{"formula": "MgO:Ca (rock salt, 2 Ca_Mg in 16 f.u.)", "case": "one special quasirandom structure, stress-free", "xc": "DFT-LDA", "remark": "not checked against measurements", "energy relative to 0.875 rock-salt MgO + 0.125 rock-salt CaO [meV per formula unit]": 93.1}